{"compound": "(100)-oriented RbBaBr3 surface", "space_group": "Pmmn, orthorhombic", "system": "12.2-Å-thick slab", "method": "HSE12s", "calculated band gap E_g [eV]": 5.09}
{"compound": "Mg2Ni3P", "space_group": "P6_3/mmc, hexagonal", "method": "DFT-LDA", "calculated band gap E_g [eV]": 0.00}
{"compound": "Ba2BiI", "space_group": "R-3m, rhombohedral", "method": "HISS", "calculated band gap E_g [eV]": 1.57}
{"compound": "Ga4BAs3Sb2", "space_group": "R3m", "method": "r2SCAN meta-GGA", "calculated band gap E_g [eV]": 0.00}
{"compound": "ScMo2Al4", "space_group": "I4/mmm, tetragonal", "method": "HISS", "calculated band gap E_g [eV]": 0.00}
{"compound": "(010)-oriented Ga5NPAs3 surface", "space_group": "Cm, monoclinic", "system": "3.8-Å-thick slab", "method": "HSEsol", "calculated band gap E_g [eV]": 2.75}
{"compound": "AgZnGa", "system": "(11-20) slab, about 9 Å thick, with copper in place of the outermost silver", "method": "DFT (PBEsol)", "calculated band gap E_g [eV]": 0.00}
{"compound": "FeIr2Pd", "space_group": "R-3m", "system": "(11-20) surface, 5.4 Å film", "method": "vdW-DF", "calculated band gap E_g [eV]": 0.00}
{"compound": "Th2NAsO", "space_group": "P2/m, monoclinic", "method": "r²SCANh", "calculated band gap E_g [eV]": 1.41}
{"compound": "(11-20)-oriented Ge4S2SeTe surface", "space_group": "R3m, rhombohedral", "system": "7.8-Å-thick slab", "method": "HSEsol", "calculated band gap E_g [eV]": 1.50}
{"compound": "Ir3PtAl4", "space_group": "P4/mmm", "system": "(110) surface, 4.1 Å film", "method": "HISS", "calculated band gap E_g [eV]": 0.00}
{"compound": "Y2CoZn", "space_group": "P4/mmm, tetragonal", "method": "r2SCAN meta-GGA", "calculated band gap E_g [eV]": 0.00}
{"compound": "Ti3VTe8", "space_group": "R-3m, rhombohedral", "system": "2D sheet, 1L", "method": "rVV10", "calculated band gap E_g [eV]": 0.00}
{"compound": "Y2Pt4InAl", "system": "(10-10) slab, about 8 Å thick, with silver in place of the outermost platinum", "method": "HISS", "calculated band gap E_g [eV]": 0.00}
{"compound": "Ge5Te6", "space_group": "C2/m", "method": "HSE06 hybrid DFT", "calculated band gap E_g [eV]": 0.00}
{"compound": "(100)-oriented YRuSi surface", "space_group": "P4/nmm, tetragonal", "system": "6.2-Å-thick slab", "method": "HSE06 hybrid DFT", "calculated band gap E_g [eV]": 0.00}